DFT results

hexagonal Ca1 Mg4 Y1 in #187, (0001)-plane biaxial strain: +1.6%, cell clamped out of plane / PET-OMat-S (machine-learned potential) / energy relative to the unstrained cell 3.700 meV/atom / mean in-plane stress, positive in tension 1.331 GPa
ThCr2Si2-type BaPd2As2 in #139, under biaxial strain of +1.2% in the (001) plane / PET-MAD-S 1.6 (machine-learned potential) / energy relative to the unstrained cell 2.181 meV/atom / mean in-plane stress, positive in tension 1.364 GPa
FeCo2Pt in P2/m, +2.25% shear strain between [010] and [100] / EAM (force field) / energy relative to the unstrained cell 1.308 meV/atom / shear stress 1.567 GPa
rhombohedral As1 I3 in #148, -1% axial strain in the [1-100] direction / PET-MAD-S 1.6+D3(BJ) (machine-learned potential) / energy relative to the unstrained cell 0.258 meV/atom / uniaxial stress, positive in tension -0.236 GPa
ZrSn3C4 in P-43m, +1.5% uniaxial strain along [001] / DFT (LDA) (remark: doubtful: it includes the strain energy of another functional's geometry) / energy relative to the unstrained cell 2.598 meV/atom
tetragonal Co4 Mn1 Ni3 in #115, -1% axial strain in the [001] direction / MACE-MPA-0 (machine-learned potential) / energy relative to the unstrained cell 0.592 meV/atom / uniaxial stress, positive in tension -1.663 GPa
Ga3AlP3As in Cm, +0.8% biaxial strain in the (001) plane / DFT (PBE) / energy relative to the unstrained cell 0.973 meV/atom / mean in-plane stress, positive in tension 0.976 GPa
3C-SiC, +1% axial strain in the [001] direction / Tersoff (force field) / energy relative to the unstrained cell 1.212 meV/atom / uniaxial stress, positive in tension 3.857 GPa
rhombohedral As1 In5 P4 in #160, (0001)-plane biaxial strain: +3%, cell clamped out of plane / GFN1-xTB (tight binding) / energy relative to the unstrained cell 20.71 meV/atom / mean in-plane stress, positive in tension 3.861 GPa
orthorhombic Hf1 O8 Ti2 V1 in #47, ε = -3% along [001], all other strain components zero / CHGNet 0.3.0 (machine-learned potential) / energy relative to the unstrained cell 13.28 meV/atom / uniaxial stress, positive in tension -13.03 GPa
orthorhombic Ge1 O8 Sn3 in #47, (001)-plane biaxial strain: -1.5%, cell clamped out of plane / rigid-ion Morse (force field) / energy relative to the unstrained cell 10.38 meV/atom / mean in-plane stress, positive in tension -10.14 GPa
rhombohedral Mg1 O2 Zn1 in #160, +1.2% axial strain in the [11-20] direction / DFT (PBE) / energy relative to the unstrained cell 0.596 meV/atom / uniaxial stress, positive in tension 1.391 GPa
wurtzite GaAs, under biaxial strain of +2% in the (10-10) plane / MACE-MPA-0 (machine-learned potential) / energy relative to the unstrained cell 7.056 meV/atom / mean in-plane stress, positive in tension 2.300 GPa
orthorhombic Cd1 Hg1 Se1 Te1 in #25, under biaxial strain of -1% in the (001) plane / PBEsol+SOC / energy relative to the unstrained cell 0.877 meV/atom / mean in-plane stress, positive in tension -0.421 GPa
orthorhombic Co1 Mn3 Ni4 in #65, under biaxial strain of -0.8% in the (001) plane / PET-OMat-S (machine-learned potential) / energy relative to the unstrained cell 1.331 meV/atom / mean in-plane stress, positive in tension -2.259 GPa
zinc-blende ZnS in F-43m, -1.5% biaxial strain in the (001) plane / PET-OMat-S (machine-learned potential) / energy relative to the unstrained cell 2.618 meV/atom / mean in-plane stress, positive in tension -1.404 GPa
tetragonal BaTiO3 in #99, under biaxial strain of -1.5% in the (001) plane / rigid-ion Morse (force field) (remark: doubtful) / energy relative to the unstrained cell 4.004 meV/atom / mean in-plane stress, positive in tension -3.386 GPa
willemite-II Si3N4 in #220, +1% axial strain in the [001] direction / DFT (PBE) / energy relative to the unstrained cell 0.710 meV/atom / uniaxial stress, positive in tension 2.415 GPa
rhombohedral AgBiSe2 in R-3m, +2.4% uniaxial strain along [11-20] / MACE-MPA-0 (machine-learned potential) / energy relative to the unstrained cell 2.214 meV/atom / uniaxial stress, positive in tension 1.178 GPa
orthorhombic Al4 As2 P1 Sb1 in #25, +0.8% axial strain in the [100] direction / GFN1-xTB (tight binding) / energy relative to the unstrained cell 0.355 meV/atom / uniaxial stress, positive in tension 0.631 GPa
V2O5 in Pmmn, +2% uniaxial strain along [100] / PET-OMAD-S (machine-learned potential) (remark: doubtful: it relaxed to a cell whose proportions differ from the given one's by over 8%) / energy relative to the unstrained cell 2.400 meV/atom / uniaxial stress, positive in tension 3.076 GPa
orthorhombic Mo1 P1 Ti1 in #31, under biaxial strain of +1.2% in the (001) plane / PET-MAD-S 1.6 (machine-learned potential) / energy relative to the unstrained cell 4.526 meV/atom / mean in-plane stress, positive in tension 4.194 GPa
trigonal Ca2 F6 Pb1 in #164, (11-20)-plane biaxial strain: +1%, cell clamped out of plane / SevenNet-0 (machine-learned potential) / energy relative to the unstrained cell 1.461 meV/atom / mean in-plane stress, positive in tension 1.497 GPa
trigonal S2 Se1 Zn3 in #156, under biaxial strain of +1% in the (0001) plane / DFT (PBEsol) / energy relative to the unstrained cell 1.507 meV/atom / mean in-plane stress, positive in tension 1.445 GPa